Q: What does DFT (PBEsol) give for the band of the bend of OH bonded to Si (mixed with the rock of CH3 bonded to Si; the lower in wavenumber of 2 such; one mode per cell) at the reacting site after the step O-H* + SiMe3(NMe2) → O-SiMe3* + HNMe2 on α-quartz SiO2(0001) with 9.7 geminal silanols per nm² (1.4 nm² cell) (remark: not checked against measurements; the product may have lower forms)?
A: The IR intensity per cell with the field normal to the surface is 8.4 km/mol.